First-principles data

| formula | system | method | remark | result |
|---|---|---|---|---|
| isolated neutral Ti–Sb diatomic system | energetically most favorable electronic state identified | scalar-relativistic r2SCAN | - | E_HOMO at R = 0.6 Å -3.44 eV; E_HOMO at R = 0.7 Å -3.57 eV; E_HOMO at R = 0.8 Å -3.95 eV; E_HOMO at R = 0.9 Å -3.91 eV; E_HOMO at R = 1 Å -4.74 eV; E_HOMO at R = 1.1 Å -3.60 eV |
| isolated neutral Be–Si diatomic system | energetically most favorable electronic state identified | scalar-relativistic r2SCAN | - | E_HOMO at R = 0.25 Å -8.62 eV; E_HOMO at R = 0.3 Å -6.35 eV; E_HOMO at R = 0.35 Å -6.16 eV; E_HOMO at R = 0.4 Å -6.24 eV; E_HOMO at R = 0.45 Å -6.39 eV; E_HOMO at R = 0.5 Å -6.55 eV |
| isolated neutral Zr–In diatomic system | energetically most favorable electronic state identified | scalar-relativistic r2SCAN | - | E_HOMO at R = 1.3 Å -4.01 eV; E_HOMO at R = 1.4 Å -4.03 eV; E_HOMO at R = 1.5 Å -4.00 eV; E_HOMO at R = 1.6 Å -4.04 eV; E_HOMO at R = 1.8 Å -3.85 eV; E_HOMO at R = 2 Å -3.74 eV |
| an isolated pair of neutral As and Hg atoms | lowest electronic state found | scalar-relativistic r2SCAN | - | E_HOMO at R = 1.4 Å -5.24 eV; E_HOMO at R = 1.5 Å -5.14 eV; E_HOMO at R = 1.6 Å -5.05 eV; E_HOMO at R = 1.8 Å -4.90 eV; E_HOMO at R = 2 Å -4.74 eV; E_HOMO at R = 2.2 Å -4.56 eV |
| isolated neutral Ga–Ru diatomic system | energetically most favorable electronic state identified | scalar-relativistic r2SCAN | - | E_HOMO at R = 0.7 Å -4.41 eV; E_HOMO at R = 0.8 Å -4.43 eV; E_HOMO at R = 0.9 Å -4.32 eV; E_HOMO at R = 1 Å -4.19 eV; E_HOMO at R = 1.1 Å -4.12 eV; E_HOMO at R = 1.2 Å -3.99 eV |
| isolated neutral Ne–Ga diatomic system | energetically most favorable electronic state identified | scalar-relativistic r2SCAN | - | E_HOMO at R = 2.8 Å -3.14 eV |
| an isolated pair of neutral Si and Rb atoms | lowest electronic state found | scalar-relativistic r2SCAN | - | E_HOMO at R = 1.1 Å -2.79 eV; E_HOMO at R = 1.2 Å -2.82 eV; E_HOMO at R = 1.3 Å -2.87 eV; E_HOMO at R = 1.4 Å -2.90 eV; E_HOMO at R = 1.5 Å -2.92 eV; E_HOMO at R = 1.6 Å -2.90 eV |
| isolated neutral Cl–Fe diatomic system | energetically most favorable electronic state identified | scalar-relativistic r2SCAN | - | E_HOMO at R = 0.5 Å -4.61 eV; E_HOMO at R = 0.6 Å -5.38 eV; E_HOMO at R = 0.7 Å -5.29 eV; E_HOMO at R = 0.8 Å -4.87 eV; E_HOMO at R = 0.9 Å -4.54 eV; E_HOMO at R = 1 Å -5.10 eV |
| isolated neutral H–Ru diatomic system | energetically most favorable electronic state identified | scalar-relativistic r2SCAN | - | E_HOMO at R = 0.6 Å -4.88 eV; E_HOMO at R = 0.7 Å -4.86 eV; E_HOMO at R = 0.8 Å -4.78 eV; E_HOMO at R = 0.9 Å -4.70 eV; E_HOMO at R = 1 Å -4.64 eV; E_HOMO at R = 1.1 Å -4.59 eV |
| an isolated pair of neutral Fe and Rb atoms | lowest electronic state found | scalar-relativistic r2SCAN | - | E_HOMO at R = 0.25 Å -2.82 eV; E_HOMO at R = 0.3 Å -3.68 eV; E_HOMO at R = 0.35 Å -4.57 eV; E_HOMO at R = 0.4 Å -4.65 eV; E_HOMO at R = 0.45 Å -4.78 eV; E_HOMO at R = 0.5 Å -3.95 eV |
| isolated neutral B–K diatomic system | energetically most favorable electronic state identified | scalar-relativistic r2SCAN | - | E_HOMO at R = 0.7 Å -4.84 eV; E_HOMO at R = 0.8 Å -4.76 eV; E_HOMO at R = 0.9 Å -4.56 eV; E_HOMO at R = 1 Å -4.53 eV; E_HOMO at R = 1.1 Å -4.31 eV; E_HOMO at R = 1.2 Å -4.16 eV |
| isolated neutral Sn–Ba diatomic system | energetically most favorable electronic state identified | scalar-relativistic r2SCAN | - | E_HOMO at R = 0.8 Å -3.79 eV; E_HOMO at R = 0.9 Å -2.75 eV; E_HOMO at R = 1 Å -3.38 eV; E_HOMO at R = 1.1 Å -3.67 eV; E_HOMO at R = 1.2 Å -3.81 eV; E_HOMO at R = 1.3 Å -3.84 eV |
| isolated neutral K–Bi diatomic system | energetically most favorable electronic state identified | scalar-relativistic r2SCAN | - | E_HOMO at R = 1.3 Å -4.04 eV; E_HOMO at R = 1.4 Å -3.95 eV; E_HOMO at R = 1.5 Å -3.87 eV; E_HOMO at R = 1.6 Å -3.82 eV; E_HOMO at R = 1.8 Å -3.75 eV; E_HOMO at R = 2 Å -3.68 eV |
| isolated neutral Rb–Tl diatomic system | energetically most favorable electronic state identified | scalar-relativistic r2SCAN | - | E_HOMO at R = 0.8 Å -3.50 eV; E_HOMO at R = 0.9 Å -3.39 eV; E_HOMO at R = 1 Å -3.41 eV; E_HOMO at R = 1.1 Å -3.45 eV; E_HOMO at R = 1.2 Å -3.46 eV; E_HOMO at R = 1.3 Å -3.41 eV |
| isolated neutral Xe–Bi diatomic system | energetically most favorable electronic state identified | scalar-relativistic r2SCAN | - | E_HOMO at R = 1.5 Å -3.37 eV; E_HOMO at R = 1.6 Å -3.41 eV; E_HOMO at R = 1.8 Å -3.47 eV; E_HOMO at R = 2 Å -3.52 eV; E_HOMO at R = 2.2 Å -3.58 eV; E_HOMO at R = 2.4 Å -3.64 eV |
| isolated neutral V–Hf diatomic system | energetically most favorable electronic state identified | scalar-relativistic r2SCAN | - | E_HOMO at R = 0.7 Å -5.09 eV; E_HOMO at R = 0.8 Å -4.87 eV; E_HOMO at R = 0.9 Å -4.27 eV; E_HOMO at R = 1 Å -3.98 eV; E_HOMO at R = 1.1 Å -3.85 eV; E_HOMO at R = 1.2 Å -3.64 eV |
| isolated neutral Li–Be diatomic system | energetically most favorable electronic state identified | scalar-relativistic r2SCAN | - | E_HOMO at R = 0.25 Å -6.66 eV; E_HOMO at R = 0.3 Å -6.38 eV; E_HOMO at R = 0.35 Å -6.22 eV; E_HOMO at R = 0.4 Å -6.12 eV; E_HOMO at R = 0.45 Å -6.02 eV; E_HOMO at R = 0.5 Å -5.94 eV |
| isolated neutral V–As diatomic system | energetically most favorable electronic state identified | scalar-relativistic r2SCAN | - | E_HOMO at R = 1.2 Å -3.60 eV; E_HOMO at R = 1.3 Å -4.00 eV; E_HOMO at R = 1.4 Å -3.95 eV; E_HOMO at R = 1.5 Å -3.74 eV; E_HOMO at R = 1.6 Å -4.56 eV; E_HOMO at R = 1.8 Å -4.87 eV |
| isolated neutral Al–Re diatomic system | energetically most favorable electronic state identified | scalar-relativistic r2SCAN | - | E_HOMO at R = 2 Å -4.70 eV; E_HOMO at R = 2.2 Å -4.32 eV |
| isolated neutral N–Ca diatomic system | energetically most favorable electronic state identified | scalar-relativistic r2SCAN | the basis may hold a barely bound electron too tightly | E_HOMO at R = 0.5 Å -0.71 eV |
| Sr–Sr pair (neutral atoms, isolated) | energetically most favorable electronic state identified | scalar-relativistic r2SCAN | - | E_HOMO at R = 3.5 Å -2.58 eV; E_HOMO at R = 3.75 Å -2.95 eV; E_HOMO at R = 4 Å -3.01 eV |
| isolated neutral Zn–Cd diatomic system | energetically most favorable electronic state identified | scalar-relativistic r2SCAN | - | E_HOMO at R = 2.4 Å -4.75 eV; E_HOMO at R = 2.6 Å -4.89 eV; E_HOMO at R = 2.8 Å -5.04 eV; E_HOMO at R = 3 Å -5.18 eV |
| isolated neutral B–O diatomic system | energetically most favorable electronic state identified | scalar-relativistic r2SCAN | - | E_HOMO at R = 0.6 Å -5.71 eV; E_HOMO at R = 0.7 Å -7.36 eV; E_HOMO at R = 0.8 Å -7.87 eV; E_HOMO at R = 0.9 Å -8.22 eV; E_HOMO at R = 1 Å -8.49 eV |
| isolated neutral Ba–Ta diatomic system | energetically most favorable electronic state identified | scalar-relativistic r2SCAN | - | E_HOMO at R = 1.5 Å -2.96 eV; E_HOMO at R = 1.6 Å -2.94 eV; E_HOMO at R = 1.8 Å -2.80 eV; E_HOMO at R = 2 Å -3.19 eV; E_HOMO at R = 2.2 Å -3.25 eV; E_HOMO at R = 2.4 Å -3.01 eV |
| isolated neutral Sr–Sb diatomic system | energetically most favorable electronic state identified | scalar-relativistic r2SCAN | - | E_HOMO at R = 1.3 Å -2.36 eV; E_HOMO at R = 1.4 Å -3.32 eV; E_HOMO at R = 1.5 Å -3.32 eV; E_HOMO at R = 1.6 Å -3.32 eV; E_HOMO at R = 1.8 Å -3.38 eV; E_HOMO at R = 2 Å -3.60 eV |
| an isolated pair of neutral Ne and K atoms | lowest electronic state found | scalar-relativistic r2SCAN | - | E_HOMO at R = 0.125 Å -3.92 eV; E_HOMO at R = 0.15 Å -4.20 eV; E_HOMO at R = 0.2 Å -4.51 eV; E_HOMO at R = 0.25 Å -4.55 eV; E_HOMO at R = 0.3 Å -4.68 eV; E_HOMO at R = 0.35 Å -3.31 eV |
| isolated neutral Al–Cr diatomic system | energetically most favorable electronic state identified | scalar-relativistic r2SCAN | - | E_HOMO at R = 1 Å -3.37 eV; E_HOMO at R = 1.1 Å -3.46 eV; E_HOMO at R = 1.2 Å -3.63 eV; E_HOMO at R = 1.3 Å -3.93 eV; E_HOMO at R = 1.4 Å -3.76 eV; E_HOMO at R = 1.5 Å -3.64 eV |
| isolated neutral Al–Te diatomic system | energetically most favorable electronic state identified | scalar-relativistic r2SCAN | - | E_HOMO at R = 0.2 Å -3.10 eV; E_HOMO at R = 0.25 Å -4.35 eV; E_HOMO at R = 0.3 Å -5.72 eV; E_HOMO at R = 0.35 Å -1.67 eV; E_HOMO at R = 0.4 Å -1.72 eV; E_HOMO at R = 0.45 Å -2.17 eV |
| isolated neutral Na–Ni diatomic system | energetically most favorable electronic state identified | scalar-relativistic r2SCAN | - | E_HOMO at R = 1.6 Å -3.54 eV; E_HOMO at R = 1.8 Å -3.36 eV; E_HOMO at R = 2 Å -3.12 eV; E_HOMO at R = 2.2 Å -2.85 eV |
| isolated neutral Cr–Ag diatomic system | energetically most favorable electronic state identified | scalar-relativistic r2SCAN | - | E_HOMO at R = 0.6 Å -3.16 eV; E_HOMO at R = 0.7 Å -4.01 eV; E_HOMO at R = 0.8 Å -3.95 eV; E_HOMO at R = 0.9 Å -4.31 eV; E_HOMO at R = 1 Å -4.33 eV; E_HOMO at R = 1.1 Å -4.24 eV |
| isolated neutral Si–P diatomic system | energetically most favorable electronic state identified | scalar-relativistic r2SCAN | - | E_HOMO at R = 0.9 Å -3.81 eV; E_HOMO at R = 1 Å -3.91 eV; E_HOMO at R = 1.1 Å -4.29 eV; E_HOMO at R = 1.2 Å -4.87 eV; E_HOMO at R = 1.3 Å -5.49 eV; E_HOMO at R = 1.4 Å -6.01 eV |
| an isolated pair of neutral Na and Hf atoms | lowest electronic state found | scalar-relativistic r2SCAN | - | E_HOMO at R = 2 Å -2.75 eV; E_HOMO at R = 2.2 Å -2.65 eV; E_HOMO at R = 2.4 Å -2.55 eV; E_HOMO at R = 2.6 Å -2.82 eV; E_HOMO at R = 2.8 Å -2.93 eV |